Simulation summary

Compound; Space group; Method; Pugh's ratio B/G; Longitudinal sound velocity [km s⁻¹]; Shear wave velocity [km s⁻¹]; Average sound speed v_avg [km s⁻¹]; Debye temperature [K]; κL,min [W/(m·K)]
BOS; P1; r2SCAN+rVV10; 1.96; 5.20; 2.87; 3.20; 389; 1.0